Simulation summary

hexagonal lanthanum sesquioxide, O interstitial, M_tot = 1 μ_B at q = +1, M_tot = 0 μ_B at q = 0
functional: r2SCAN meta-GGA
remark: one charge is never the lowest (negative U); one charge would lose its carrier to a band; the host itself traps this carrier about as well; this method missed its lab check
transition level above valence band (+1/0): -0.03 eV
transition level below conduction band (+1/0): 4.25 eV

c-elemental silicon, interstitial Ni atom adjacent to In at a substitutional site, spin state with total moment 1 μB for defect charge 0 and 0 μB for defect charge -1, metastable form of the defect at charge -1
functional: r2SCAN meta-GGA
remark: this method missed its lab check
transition level above valence band (0/-1): 0.50 eV
transition level below conduction band (0/-1): 0.27 eV

cubic magnesium monoxide (MgO) (space group Fm-3m, cubic), Ti at the Mg position adjacent to F at the O position, lowest-energy structure taken separately for each charge
functional: DD-r2SCAN
remark: a doubtful electronic state; not checked against measurements
transition level above valence band (+1/0): 7.51 eV
pressure coefficient of the transition level's height above the valence band (+1/0): 9 meV/GPa
pressure coefficient of the transition level's depth below the conduction band (+1/0): 55 meV/GPa

3C-SiC (space group F-43m), Ag on Si's site, net spin 2 μB at charge +1 and 3 μB at charge 0
functional: HISS
remark: this method missed its lab check
transition level above valence band (+1/0): 0.51 eV
transition level below conduction band (+1/0): 2.24 eV

InAl3P4 (space group P-43m), interstitial Cl, an ordered alloy
functional: HSE06 hybrid DFT
remark: a lower state may be missing; the guest may have taken a host atom's site; a charge may not be stable; the host's gap may be too narrow; this method missed its lab check
transition level above valence band (+3/+1): 0.02 eV
transition level below conduction band (+3/+1): 2.38 eV

monoclinic HfO2 (space group P21/c), Si on Hf's site next to Si on Hf's site, net spin 1 μB at charge +1 and 0 μB at charge 0
functional: HSE06 hybrid DFT
transition level above valence band (+1/0): 0.94 eV
transition level below conduction band (+1/0): 4.78 eV

cubic Al3GaP4 (space group P-43m, cubic), B at the P position, chemically ordered alloy
functional: DD-RSH-CAM
transition level above valence band (+1/0): 0.13 eV
transition level below conduction band (+1/0): 2.33 eV
transition level above valence band (0/-1): 0.68 eV
transition level below conduction band (0/-1): 1.78 eV
transition level above valence band (-1/-2): 1.30 eV
transition level below conduction band (-1/-2): 1.16 eV

zircon-type ZrSiO4, Ce at the Zr position
functional: DD-RSH-CAM
remark: less sure for a partly filled d or f shell; not checked against measurements
transition level above valence band (0/-1): 4.65 eV
transition level below conduction band (0/-1): 3.35 eV